Calculated properties

* amorphous InGaZnO4, O atom (bonded to 1 In, 1 Ga and 1 Zn; 3.71 Å from the defect) at an O vacancy (charge 0; the missing O was bonded to 1 In, 1 Ga and 1 Zn; nearest metals Zn at 1.7 Å, Ga at 1.7 Å, In at 2.5 Å, Ga at 2.6 Å and In at 2.9 Å): r2SCAN meta-GGA (remark: not checked against measurements; a learned potential made the glass; includes a lasting rearrangement of the glass; with the core hole its sign may differ) initial-state O 1s core-level shift (CLS) from the mean O binding energy in the defect-free film 0.27 eV, initial-state ΔBE(O 1s) vs. the same atom without the defect -0.02 eV
* amorphous SiO2 surface at a coverage of 4.1 OH per nm², C atom (in C4H10OSi; bonded to 2 H, C and Si) of the adsorbed product of the step O-H* + O-Si(nPr)(OMe)2* → (O)2Si(nPr)(OMe)* + MeOH (earlier: Si(nPr)(OMe)3 binds at O-H and loses OMe as MeOH), 0.69 nm⁻² coverage: r2SCAN ΔSCF on r2SCAN+rVV10 geometries (remark: its lab check passed, but had no case like this; one small patch, and a learned potential made the glass; the surface is metastable, as it has a lower form; the product may have lower forms) C 1s core-electron binding energy (CEBE) from the adsorbate-free substrate's vacuum level on a scale anchored to one measured line 290.22 eV